Crystal & Case & Theory & Remark & Result \\
\hline
Si–N scission of a water-solvated silicon nitride cluster (Si(NH$_2$)$_2$F-NHSiH$_3$) by H$_3$PO$_4$ in combination with the H$_3$O⁺ cation & 3 further explicit waters, etchant at 1 mol/L, its parts already together, an alternative to the lowest path found, associative path & PBE0-D3(BJ)/SMD//B3LYP-D4 & this method missed its lab check; ωB97M-V's Si-N barriers are far below those from measured etch rates & Gibbs free energy barrier at 25 °C (largest rise from the reactants or any preceding minimum) 49.9 kJ mol⁻¹ \\
the aqueous cleavage of the Si-N bond of SiF3-N(SiH3)2 (a cluster model of silicon nitride) by HF2⁻ & 3 further explicit waters, etchant at 1 mol/L, an alternative to the lowest path found, associative path & r2SCAN-D4/SMD//B3LYP-D4 & this method missed its lab check; rough, as a constrained structure stands in for a saddle; ωB97M-V's Si-N barriers are far below those from measured etch rates & Gibbs free energy barrier at 25 °C (largest rise from the reactants or any preceding minimum) 33.7 kJ mol⁻¹ \\
H$_3$PO$_4$-promoted aqueous-phase hydrolysis of the Si-N linkage in the Si(NH$_2$)$_3$-NHSi(CH$_3$)$_3$ cluster representing SiCN & 3 further explicit waters, etchant at 1 mol/L, an alternative to the lowest path found, associative path & ωB97M-V/C-PCM//B3LYP-D4 & this method missed its lab check; ωB97M-V's Si-N barriers are far below those from measured etch rates & Gibbs free energy barrier at 25 °C (largest rise from the reactants or any preceding minimum) 86.9 kJ mol⁻¹ \\
Si–O bond cleavage in Si(OH)$_2$F-OSi(OH)$_3$ (a cluster model of SiO$_2$) by H$_3$PO$_4$ in aqueous solution & 3 further explicit waters, etchant at 1 mol/L, an alternative to the lowest path found, associative path & ωB97M-V/C-PCM//B3LYP-D4 & this method missed its lab check & Gibbs free energy barrier at 25 °C (largest rise from the reactants or any preceding minimum) 69.7 kJ mol⁻¹ \\
the aqueous cleavage of the In-N bond of In(OH)F(H2O)-NHIn(OH)2(H2O) (a cluster model of InN) by OH⁻ & 3 further explicit waters, etchant at 1 mol/L, hydrolysis & PBE0-D3(BJ)/SMD//B3LYP-D4 & this method missed its lab check; the metal has fewer neighbors than in many solids, so may react far more easily than its film; the metal may hold too few waters; ωB97M-V's barriers on metals are below measured ones; forms with a further bridge, which can be much lower, were left out & Gibbs free energy barrier at 25 °C (largest rise from the reactants or any preceding minimum) 58.3 kJ mol⁻¹; log10 of the Eyring rate constant per bond (s⁻¹) at 25 °C and 1 M etchant 2.6 \\
aqueous cleavage of the Si-C bond of Si(OH)3-CH2SiH3 (a cluster model of SiC or SiCO) by water (helped by ethylenediamine) & 3 further explicit waters, etchant at 1 mol/L, associative path & LC-ωPBE-D3(BJ)/SMD//B3LYP-D4 & this method missed its lab check & Gibbs free energy barrier at 25 °C (largest rise from the reactants or any preceding minimum) 129.1 kJ mol⁻¹; log10 of the Eyring rate constant per bond (s⁻¹) at 25 °C and 1 M etchant -9.8 \\
hydrolytic Si–N scission mediated by aqueous NH$_3$ in a SiF$_3$-N(SiH$_3$)$_2$ cluster representing silicon nitride & 3 further explicit waters, etchant at 1 mol/L, associative path & r2SCAN-D4/SMD//B3LYP-D4 & this method missed its lab check; ωB97M-V's Si-N barriers are far below those from measured etch rates & Gibbs free energy barrier at 25 °C (largest rise from the reactants or any preceding minimum) 45.9 kJ mol⁻¹; log10 of the Eyring rate constant per bond (s⁻¹) at 25 °C and 1 M etchant 4.7 \\
the aqueous cleavage of the Si-C bond of Si(OH)3-CH2SiH3 (a cluster model of SiC or SiCO) by HF2⁻ & 3 further explicit waters, etchant at 1 mol/L, associative path & LC-ωPBE-D3(BJ)/SMD//B3LYP-D4 & this method missed its lab check & Gibbs free energy barrier at 25 °C (largest rise from the reactants or any preceding minimum) 160.6 kJ mol⁻¹; log10 of the Eyring rate constant per bond (s⁻¹) at 25 °C and 1 M etchant -15.4 \\